[r²SCAN+rVV10] ScYTa2O8 in P2: volume per atom = 12.0 Å³ per atom
[PET-OMat-S (machine-learned potential)] layered LiNbO2, biaxial ε∥ = +2.4%, (11-20) plane: ΔE vs. the undeformed cell = 9.623 meV atom⁻¹, average in-plane stress (σxx + σyy)/2 (tensile > 0) = 6.460 GPa
[PBEsol] RuIr2 in Cmcm: volume per atom = 13.8 Å³ per atom
[r²SCAN+D3(BJ)] ZrS3 in P21/m, -2% [100] uniaxial strain: softest optical mode frequency at q = 0 (negative if unstable) = 82.12 cm-1
[r²SCAN] HfPt2Si2 in I4/mmm: ΔHf = -0.76 eV atom⁻¹
[PBEsol] RuCu2Ti in F-43m: softest optical mode frequency at q = 0 (negative if unstable) = 158.8 cm-1
[HSE06] Zr2RhZn in Fm-3m: ΔHf = -0.51 eV atom⁻¹
[PBEsol] WPdNi in Cmcm: elastic Debye temperature θD = 378.0 K
[HISS] TaPtCu4 in F-43m: softest optical mode frequency at q = 0 (negative if unstable) = 98.25 cm-1
[WC] K3AgCl4 in Cmmm: average electron effective mass = 0.44 m_e
[HSE06] RuCoAl in Cmcm, +1.6% biaxial strain in (001), no Poisson relaxation: density of states within about 0.2 eV of the Fermi energy = 0.280 states/eV per atom, spin polarization near the Fermi level = -10.67 %, largest single-site spin moment (m_max) = 2.312 μB, ΔE vs. the undeformed cell = 8.377 meV atom⁻¹, average in-plane stress (σxx + σyy)/2 (tensile > 0) = 6.207 GPa
[r²SCAN] BaSrIrNiO6 in F-43m: ΔHf = -1.91 eV atom⁻¹